| crystal | space group | theory | undoped conductivity over relaxation time (900 K) [×10¹⁸ per Ω m s] |
|---|---|---|---|
| BaLaAgTeS2 | Cmcm | r²SCAN + spin-orbit coupling | 0.00089 |